First-principles data

According to SOGGA, a neutral tellurium vacancy defect (Va(Te)) (site 3 of 4) in Mo3VTe8 [P-6m2, #187] (36-atom cell, from the pure elements) (remark: doubtful: it includes the strain energy of another functional's geometry) has a defect formation enthalpy ΔHf of 2.33 eV.
According to PET-OMAD-S (machine-learned potential), a neutral titanium antisite on the tantalum site (Ti(Ta)) in Hf2TiTaN [P4/mmm, #123] (30-atom cell, from the pure elements) has a defect formation enthalpy ΔHf of -0.14 eV.
According to DFT (PBEsol), a neutral arsenic vacancy defect (Vac(As)) in La4GeAsS2 [P2/m, #10] (32-atom cell, from the pure elements) has a defect formation enthalpy ΔHf of 3.67 eV.
According to vdW-DF-cx, a neutral ruthenium vacancy defect (Vac(Ru)) in RuRh3 [Pm-3m, #221] (32-atom cell, Rh-rich) (remark: doubtful: it includes the strain energy of another functional's geometry) has a defect formation enthalpy ΔHf of 1.65 eV.